Calculated properties

crystal & system & theory & remark & result \\
\hline
gaseous CF2OCFCF2 & - & ωB97M-V//ωB97X-D3(BJ) & not checked against measurements & adiabatic electron affinity (AEA) 2.25 eV \\
gaseous Ni(CO)2(SMe2) & name: dicarbonyl(dimethyl sulfide)nickel & PBE0-D3(BJ)//ωB97X-D3(BJ) & not checked against measurements; the double hybrid and the other functionals disagree; more diffuse functions might bind the anion more & adiabatic electron affinity (AEA) 0.32 eV; vertical photodetachment energy of the anion 0.41 eV \\
gaseous WOI & name: iodooxotungsten & ωB97M-V//ωB97X-D3(BJ) & not checked against measurements; a ground state's spin is unsure & adiabatic electron affinity (AEA) 2.01 eV \\
gaseous AlH(NMe3) & name: hydrido(trimethylamine)aluminium & CCSD(T)//ωB97X-D3(BJ) & not checked against measurements; more diffuse functions might bind the anion more; the ion is at best metastable; a dipole-bound anion wouldn't show in this basis & electron affinity (adiabatic, anion in loosely held pieces) -0.41 eV \\
gaseous HfPh(OMe)3 & name: trimethoxo(phenyl)hafnium & ωB97M-V//ωB97X-D3(BJ) & not checked against measurements; the ion is at best metastable & adiabatic electron affinity (AEA) -0.46 eV; vertical photodetachment energy of the anion 0.71 eV \\
gaseous BCl2(NHtBu) & name: (tert-butylamino)dichloroborane & ωB97M-V//ωB97X-D3(BJ) & not checked against measurements; the ion is at best metastable; a dipole-bound anion wouldn't show in this basis & adiabatic electron affinity (AEA) -0.69 eV \\
gaseous IrMeCl & name: chloro(methyl)iridium & B2GP-PLYP-D3(BJ)//ωB97X-D3(BJ) & not checked against measurements; includes a large, rough spin-orbit shift; a ground state's spin is unsure & adiabatic electron affinity (anion optimises to a rearranged structure) 2.70 eV \\
gaseous SOBr & name: bromooxosulfur & PBE0-D3(BJ)//ωB97X-D3(BJ) & not checked against measurements; a ground state's spin is unsure & adiabatic electron affinity (AEA) 1.93 eV; vertical photodetachment energy of the anion 3.76 eV \\
gaseous GaH2(NMe2) & name: (dimethylamido)dihydridogallium & CCSD(T)//ωB97X-D3(BJ) & not checked against measurements; the ion is at best metastable & adiabatic electron affinity (AEA) -0.04 eV; vertical photodetachment energy of the anion 0.69 eV \\
gaseous GaH2(NH2) & name: amidodihydridogallium & r²SCAN-D4//ωB97X-D3(BJ) & not checked against measurements; the ion is at best metastable & adiabatic electron affinity (AEA) -0.02 eV; vertical photodetachment energy of the anion 0.68 eV \\
gaseous Si(CF3) & name: (trifluoromethyl)silicon & PBE0-D3(BJ)//ωB97X-D3(BJ) & this method's mean absolute error is over its lab check's limit & adiabatic electron affinity (AEA) 1.94 eV \\
gaseous Ir(C5Me5)(C2H4)2 & name: bis(ethylene)(pentamethylcyclopentadienyl)iridium & r²SCAN-D4//ωB97X-D3(BJ) & not checked against measurements; more diffuse functions might bind the anion more; the ion is at best metastable; a dipole-bound anion wouldn't show in this basis & adiabatic electron affinity (AEA) -0.48 eV \\